{"compound": "SrCaSn", "space_group": "P63/mmc", "method": "r2SCAN", "reflectance (λ = 450 nm) [%]": 53, "reflectance (λ = 550 nm) [%]": 55, "reflectance (λ = 633 nm) [%]": 50, "reflectance (λ = 650 nm) [%]": 49}
{"compound": "K2NiRhF6", "space_group": "I4/mmm, No. 139", "method": "r²SCAN+U", "Ni–F nearest-neighbor distance [Å]": 1.96, "Rh–F nearest-neighbor distance [Å]": 2.04, "K–F nearest-neighbor distance [Å]": 2.87}
{"compound": "Sr2NiCu3Ge4", "space_group": "P-4m2", "method": "r2SCAN", "incompressibility [GPa]": 82}
{"compound": "Sc4InGeC2", "space_group": "P-6m2", "method": "r2SCAN", "ε2 at 3 eV excluding the intraband (Drude) term": 8.5, "ε2 at 5 eV excluding the intraband (Drude) term": 7.6}
{"compound": "CaMn2F6", "space_group": "P42/mnm, No. 136", "method": "HSE06", "magnitude of the largest Mn magnetic moment within atomic spheres [Bohr magnetons]": 4.28}
{"compound": "La3Pd2B2N3", "space_group": "I4/mmm", "method": "r2SCAN", "calculated energy gap [eV]": 0.00}
{"compound": "GdYN2", "space_group": "R-3m", "method": "r2SCAN", "heat of formation [eV/atom]": -1.87}
{"compound": "IrPtSi4", "space_group": "I41/amd, No. 141", "method": "r2SCAN", "calculated energy gap [eV]": 0.00}
{"compound": "LiCeNi4", "space_group": "F-43m, No. 216", "method": "r2SCAN", "Re εr at 633 nm wavelength": -5.9, "Im(ε) at 633 nm": 25}
{"compound": "MgRuCuSn", "space_group": "F-43m, No. 216", "method": "r2SCAN", "single-crystal elastic constant C11 [GPa]": 146, "single-crystal elastic constant C12 [GPa]": 128, "single-crystal elastic constant C44 [GPa]": 82.4}
{"compound": "Sr6Au2Ga", "space_group": "Fmmm, No. 69", "method": "r²SCAN+rVV10", "cell volume per atom [Å^3/atom]": 35.8}
{"compound": "BaLaAuSe3", "space_group": "P21/m", "method": "HSE06", "calculated energy gap [eV]": 1.42}